r2SCAN meta-GGA run on NiFeSiO4 (Imma) finished: magnetization M = 0.9 μB/atom